Simulation summary

formula & space group & case & functional & volume [Å³/atom] \\
\hline
ordered K$_2$LiAl$_{0.5}$Ga$_{0.5}$P$_2$ & No. 23 & +0.75% biaxial strain parallel to (001) & MACE-MPA-0+D3(BJ) (machine-learned potential) & 22 \\